Computed values

Na2MnUSe4 (P2/m) by r2SCAN -> atomic volume 24.5 Å³/atom
YbZr2H7 (I4mm) by r2SCAN -> product of resistivity and electron mean free path along the least favourable axis 414 ×10⁻¹⁶ Ω m²